DFT results

A Ga atom (neighbours O at 1.88, 1.90 and 1.90 Å; nearest metal Ga at 2.66 Å; 1.44 Å from the defect) at an O vacancy with one H 3.0 Å away (charge 0; as a hydroxyl; the missing O was bonded to 1 In and 2 Ga; the metals nearest to the vacant site are Ga at 1.4 Å, In at 1.7 Å, Ga at 1.7 Å, Ga at 3.3 Å and Ga at 3.4 Å) in a-In–Ga–Zn–O with cation ratio In:Ga:Zn = 1:4:1 was studied in LAK on r2SCAN geometries (remark: a learned potential made the glass; it may ionize in a larger cell), where its s contribution to the local spin moment in the PAW sphere equals -0.018 electrons, its p contribution to the atom's net spin in its projector augmented-wave (PAW) sphere equals 0.005 electrons and its d-orbital spin population in the atom's PAW sphere equals 0.021 electrons.
hexafluoroacetylacetone (enol) adsorbed on bare β-Si3N4(0001) (molecular adsorption, coverage 0.67 nm⁻²) was studied in HSE06-D3//r2SCAN+rVV10 (remark: not checked against measurements; the surface is metastable, as it has a lower form; at best metastable, as a reacted form is lower in r2SCAN+rVV10), where its electronic adsorption energy ΔE_ads, exothermic negative equals -6.19 eV.
Within DFT (r2SCAN), silicon on the gallium sublattice at the P-core 90° Shockley partial dislocation in gallium phosphide (GaP) in F4̄3m (Burgers vector 1/6⟨112⟩, line along ⟨110⟩, glide plane (111), core structure: glide set, with the double-period reconstruction, one defect per 15.4 Å of line) is found to have a nearest-neighbor distance of Si in bulk, q = +1 of 2.29 Å and a Löwdin partial charge of Si in the bulk for the +1 charge state of 0.47 e.
Within DFT (LDA), anatase TiO₂ co-doped with 1 Zn on Ti and 2 F on O sites per 16 formula units (most stable of the configurations tested, unstressed P4̄m2 structure, axes as in ideal anatase with a ≤ b, single-domain constant-strain values at 0 K) (remark: the same calculation in r2SCAN+rVV10 missed its lab check) is found to have an average static permittivity ⟨εs⟩ of 40.7, a static dielectric constant along a of 48.2, a b-axis static dielectric constant of 48.2 and a static dielectric constant along c of 25.6.
Within ωB97M-V//ωB97X-D3(BJ), the gas-phase dissociative ionization e⁻ + MoO2(NH2)(iPr-amd) → MoO(NH2)(iPr-amd)⁺ + O + 2 e⁻ (iPr-amd: N,N'-diisopropylacetamidinato) (remark: not checked against measurements) is found to have a thermochemical onset at 0 K of 11.46 eV.
Within HISS, a pair made of Mn on the Ga site and Ge on the Ga site in gallium nitride (GaN) (spin-polarized, total moment 3 μB at charge state +2 and 4 μB at charge state +1) (remark: the pair isn't bound at some charges; such values missed their lab check) is found to have a relaxation energy in charge state +2, from the equilibrium geometry of charge state +1 of 0.59 eV, a SHR in charge state +2, from the geometry of charge state +1 of 11, an effective phonon energy at charge +2, +2/+1 configuration coordinate of 48 meV, a relaxation energy in charge state +1, from the equilibrium geometry of charge state +2 of 0.75 eV, a SHR in charge state +1, from the geometry of charge state +2 of 13 and an effective phonon energy at charge +1, +2/+1 configuration coordinate of 52 meV.
Within hybrid DFT (HSE06), a pair made of Ta on the Zr site and Al on the Zr site in monoclinic zirconia in P2₁/c (charge -1, spin 1/2, about C1 symmetry, nucleus: Al with 6 O at 1.86 to 2.12 Å, part of the defect, 3.77 Å from the atom with the most spin) (remark: the isotropic part lacks core polarization) is found to have a smallest-magnitude principal value of the ²⁷Al hyperfine tensor of 2.47 MHz, a ²⁷Al principal hyperfine constant Aii (middle in magnitude) of 2.51 MHz and a largest-magnitude principal component of A(²⁷Al) of 3.76 MHz.
Within harmonic transition-state theory on optB88-vdW//rev-vdW-DF2, the reaction CH3CH2OH* → CH3CHOH* + H* on Ru(0001) precovered with 2.5 acac per nm² (1.59 nm² cell, acac: acetylacetonate) (remark: the same calculation in rev-vdW-DF2 missed its lab check on clean surfaces' barriers) is found to have a log₁₀ of the forward rate constant kf (s⁻¹) at 200 °C of 3.9, a log₁₀ of the forward rate constant kf (s⁻¹) at 300 °C of 5.5, a log₁₀ of the forward rate constant kf (s⁻¹) at 400 °C of 6.6 and a log10 of the reverse rate constant in s⁻¹ at 300 °C, per site at unit coverages of 5.1.
A pair made of the C self-interstitial and Ga on the Si site in 4H-silicon carbide (ground-state configuration in each charge state) was studied in hybrid DFT (HSE06) (remark: not checked against measurements), where its formation energy relative to the unstrained crystal at -1.5% hydrostatic volume strain, charge +1, Fermi energy at the valence band edge equals 327 meV, its formation energy relative to the unstrained crystal at +1.5% hydrostatic volume strain, charge +1, Fermi energy at the valence band edge equals -320 meV, its change in defect formation energy at -2% biaxial strain in the (001) plane for charge state +1, with the Fermi level at the VBM equals 640 meV, its change in defect formation energy at +2% biaxial strain in the (001) plane for charge state +1, with the Fermi level at the VBM equals -515 meV, its E_form(ε = -1%) − E_form(ε = 0), uniaxial σ ∥ [100], q = +1, EF = EV, lowest-energy orientation equals 174 meV and its E_form(ε = +1%) − E_form(ε = 0), uniaxial σ ∥ [100], q = +1, EF = EV, lowest-energy orientation equals -87 meV.
A substitutional Be dopant in diamond (carbon) (charge state +1, 3 unpaired electrons, free-carrier scattering neglected, defect concentration 1 × 10²⁰ cm⁻³) was studied in r2SCAN + T-matrix and Boltzmann transport (remark: this method missed its lab check on dopants that give free carriers; leaves out scattering by the defect's spin or reorientation), where its mean phonon-defect scattering rate τ⁻¹ at 4 THz from the force-constant perturbation VK alone equals 0.26 ns⁻¹, its mean phonon-defect scattering rate τ⁻¹ at 6 THz from the force-constant perturbation VK alone equals 1.4 ns⁻¹, its mean phonon-defect scattering rate τ⁻¹ at 8 THz from the force-constant perturbation VK alone equals 4.5 ns⁻¹, its mean phonon-defect scattering rate τ⁻¹ at 12 THz from the force-constant perturbation VK alone equals 49 ns⁻¹, its mean phonon-defect scattering rate τ⁻¹ at 16 THz from the force-constant perturbation VK alone equals 150 ns⁻¹ and its mean phonon-defect scattering rate τ⁻¹ at 24 THz from the force-constant perturbation VK alone equals 110 ns⁻¹.
Within hybrid DFT (HSE06), the O vacancy in bixbyite scandium oxide (spin-polarized, total moment 0 μB at charge state 0 and 1 μB at charge state -1) is found to have a (0/-1) acceptor level above the valence band of 5.45 eV and a (0/-1) acceptor level below the conduction band of 0.25 eV.
A substrate-free layer, 0.61 nm thick, parallel to the (111) plane of cobalt disilicide (CoSi₂) in Fm3̄m (conduction along [101̄] at 300 K, slab of 6 atomic layers cleaved to leave Si 0.77 Å above the underlying Co plane on each face, ordered array of 8.2 F adatoms per nm² on the upper face) was studied in PBEsol on rescaled r2SCAN geometries (remark: not checked against measurements), where its width-normalized ballistic conductance at ΔEF = +0.1 eV equals 4.09 G₀/nm.